| Compound | System | Functional | Remark | Result |
|---|---|---|---|---|
| bare monoclinic HfO2(001) | F atom (bonded to 2 Hf of the surface; F-surface Hf 2.11 to 2.12 Å) of reacted hexafluorobutadiene (split into C4F4 (on Hf and O) and 2 × F (on Hf)), coverage 0.95 per nm² | PBEsol ΔSCF on r2SCAN+rVV10 geometries | not checked against measurements; the surface is metastable, as it has a lower form; other products may be lower | F 1s CLS relative to the F atom bonded to C in gas-phase C4F6, d(F–C) 1.35 Å -2.98 eV |
| hydroxylated (0001) surface of hexagonal La2O3 with 10.0 OH groups per nm² | F atom (bonded to 3 La of the surface) of reacted ClF3 (split into ClF2 (on La) and F (on La)), coverage 0.83 per nm² | r2SCAN ΔSCF on r2SCAN+rVV10 geometries | not checked against measurements; one of several forms of this termination; the surface is metastable, as it has a lower form; other products may be lower; a little less sure, as it converged slowly | F 1s binding energy shift with respect to the mean F bonded to Cl in the free ClF3 molecule (3 atoms) -5.67 eV; final-state (screening) contribution to the F 1s binding-energy shift relative to F bonded to Cl in gaseous ClF3, averaged over 3 such atoms -1.38 eV |